Calculated properties

TaMo3C4 (Pm-3m) by RPA@r²SCAN (remark: doubtful: the cell and its end members may not have kept one structure) -> energy of mixing from TaC and MoC in the Fm-3m structure 1.020 meV/atom
lanthanum cobalt aluminum silicide La3CoAl3Si2 (#189) by r²SCAN+rVV10 -> formation energy -0.6 eV per atom
platinum (Pt) (#139), substitutional Au (Au_Pt), on 1 of 32 sublattice sites by r2SCAN -> substitution energy 0.4 eV
Bi2OS2 (#12), isolated sheet, 1-layer slab by TASK -> electron affinity 2.5 eV